Computed values

| crystal | symmetry | case | method | DOS within ~0.4 eV of EF [states/eV per atom] | spin polarization around the Fermi energy [%] | total spin magnetic moment of the cell [μB] | maximum atom-resolved spin moment [μB] |
|---|---|---|---|---|---|---|---|
| Co2RhIr | I-4m2 | neutral Co-site vacancy (V_Co) (site 2 of 2), periodic cell with 36 atoms | DFT (PBEsol) | 1.403 | -11.34 | 17.02 | 1.141 |